DFT results

Sc2Te3 in C2/m by HSE06 → theoretical band gap 0.56 eV
Y4PtTeSe2 in P2/m by r²SCAN+rVV10 → theoretical band gap 0.00 eV
Nb2NiSe4S2 in C2/m by HSE06 → theoretical band gap 0.00 eV
Na4Sc3InS8 in R-3m by HSE06 → theoretical band gap 2.27 eV
Tl2Ba2PbCu2O8 in I4/mmm by HSE06 → theoretical band gap 1.14 eV
Mn2HfSnO6 in R3 by HSE06 → theoretical band gap 3.61 eV
MoIrGa in I4mm by r²SCAN → theoretical band gap 0.00 eV
C7H5Br2NO2 in P-1 by HSE06 → theoretical band gap 3.65 eV
SbI5Cl6 in P-1 by HSE06 → theoretical band gap 1.88 eV
V4MoSe10 in R3m by HSE06 → theoretical band gap 0.28 eV
Sr2NiPtO6 in Cm by HSE06 → theoretical band gap 0.81 eV
Pb2SmAl3O8 in Pn-3m by r²SCAN (remark: 4f levels left out) → theoretical band gap 3.37 eV
K2Sr(SeO4)2 in R-3m by HSE06 → theoretical band gap 6.05 eV
BaZnSnSb2 in Cmc21 by HSE06 → theoretical band gap 0.00 eV
LaCePr2N4 in P2/m by r²SCAN (remark: 4f levels left out) → theoretical band gap 0.00 eV
RbPb2F7 in Cmmm by HSE06 → theoretical band gap 0.00 eV
Pb2HgO2(SO4) in P-1 by HSE06 → theoretical band gap 3.81 eV
MgAl4S7 in Pmn21 by HSE06 → theoretical band gap 4.06 eV
defect chalcopyrite ZnIn2Se4 by GW (G0W0 from r²SCAN) → theoretical band gap 2.22 eV [experimental value: band gap = 1.82 eV (defect chalcopyrite, 298 K)]
CdTe in Pbca by r²SCAN+rVV10 → theoretical band gap 1.30 eV [experimental value: CdTe (phase not stated): band gap = 1.44 eV (298 K, one of two polymorphs)]
Gd3Co2Ge3 in Cmcm by r²SCAN → theoretical band gap 0.00 eV
Li4Sc3TaS8 in R-3m by HSE06 → theoretical band gap 0.00 eV
CaOs2O6 in P-31m by r²SCAN → theoretical band gap 1.20 eV
C13H22O2 in P21 by HSE06 → theoretical band gap 6.06 eV
Au3BiSb in P-1 by HSE06 → theoretical band gap 0.00 eV
MgPd2Au6 in P42/mnm by HSE06 → theoretical band gap 0.00 eV
Lu(OH)3 in R-3 by HSE06 → theoretical band gap 6.60 eV
Li3NpO4 in I4/mmm by HSE06 → theoretical band gap 3.06 eV
Zr4Ni3Pd in Pmm2 by r²SCAN → theoretical band gap 0.00 eV
Ba2PtAmO6 in C2/m by HSE06 → theoretical band gap 2.09 eV
Au5SnGe in P4/mmm by r²SCAN → theoretical band gap 0.00 eV
ScCrV2O6 in P1 by HSE06 → theoretical band gap 2.80 eV